Calculated properties

At the optB88-vdW//rev-vdW-DF2 level, the reaction Al(Me-amd)(CH3)2* → Al(Me-amd)(CH3)* + CH3* on Ru(0001) (Me-amd: N,N'-dimethylacetamidinate) (remark: the same calculation in rev-vdW-DF2 missed its lab check; a bond is so stretched that an adsorbate may be little more than its pieces) shows an activation barrier relative to the adsorbed reactant of 0.05 eV.
According to RPBE//rev-vdW-DF2, the reaction CH3C(NH)NH2* → CH3C(N)NH2* + H* on Al/Co-terminated CoAl(110) has an activation barrier relative to the adsorbed reactant of 0.56 eV and an energy of the activated complex relative to the reactant in the gas phase of 0.02 eV.